Calculated properties

[Y(C₂H₅O₇P₂)(H₂O)₆] (solvent: water), square antiprismatic, singlet, ligand bound by 2 phosphoryl O, protonated at alcohol O and phosphoryl O; ligand, in any protonation state: 1-hydroxyethane-1,1-diphosphonate by B3LYP-D4/C-PCM with no outer waters => shortest bond length from Y to the ligand's phosphoryl O 2.254 angstrom, longest yttrium–phosphoryl O bond length 2.307 angstrom, shortest Y–O(water) distance 2.401 angstrom, maximum Y–O(water) bond length 2.460 angstrom